{"formula": "V3Te4Se2", "sg": "P3m1", "xc": "TM", "magnetic moment per atom [Bohr magnetons per atom]": 0.3}
{"formula": "Al2 Dy1 Pd1", "sg": "No. 63", "xc": "hybrid DFT (HSE06)", "magnetic moment per atom [Bohr magnetons per atom]": 1.3}
{"formula": "C5 Cr1 Si2 Ta2", "sg": "No. 156", "xc": "SCAN+rVV10", "magnetic moment per atom [Bohr magnetons per atom]": 0.2}
{"formula": "Cr1 O8 Rb1 Se2", "sg": "No. 147", "xc": "hybrid DFT (HSE06)", "magnetic moment per atom [Bohr magnetons per atom]": 0.2}